GeF2 [P212121] by r²SCAN+rVV10 → Δa/a (%) per 1% ΔV/V 0.64, per cent change in b-axis length for a unit-cell volume change of 1 per cent 0.04, percent expansion of the c axis for 1% volume expansion 0.32